Calculated properties

The etch step (*Si)2SiF2 + HCl(g) → (*Si)SiClF2 + *SiH (HCl breaking the Si-Si back bond; once the site has reacted with 1 HF) on Si(111), with one H on each top Si atom (1.15 nm² cell) was studied in r2SCAN+rVV10, where its ZPE correction to the activation energy from the adsorbed state equals -0.07 eV, its ZPE correction to the transition-state energy (vs. separated reactants) equals -0.03 eV, its zero-point energy change upon adsorption prior to reaction equals 0.04 eV and its zero-point contribution to the reaction energy, referenced to the separated reactants and taken to the product equals 0.07 eV.